When the reaction O-[C4H12NSi]* + Ta(NMe2)5 → O-Ta(NMe2)4* + [C4H12NSi]NMe2 (Ta(NMe2)5 = pentakis(dimethylamido)tantalum) at a full inhibitor layer of bis(dimethylamino)dimethylsilane (bound by SiMe2(NMe2)2 + H* → SiC4H12N* + C2H7N; 2.1 per nm²), less one molecule per cell, on amorphous SiO2 with 4.1 OH/nm² (1.45 nm² supercell, gas pressure 10 Pa) is calculated with transition-state theory on optB88-vdW//r2SCAN+rVV10 (remark: not checked against measurements; from a constrained structure, not a true saddle; one patch of a glass that a learned potential made; the reference layer relaxed to a lower form; the slab has a lower form; with estimated vibrations), the log10 of net reaction events per site per second at 150 °C, disregarding competing reactions is -10.3, the log10 of net reaction events per site per second at 250 °C, disregarding competing reactions is -8.6 and the log10 of net reaction events per site per second at 350 °C, disregarding competing reactions is -7.5.